DFT results

the reaction NH3* → NH2* + H* on Mo(110) precovered with 2.3 (EtCp) per nm², 1.75 nm² cell
functional: RPBE//rev-vdW-DF2
remark: any barrier to entering the layer is left out
apparent activation energy relative to the gas-phase reactant: 0.81 eV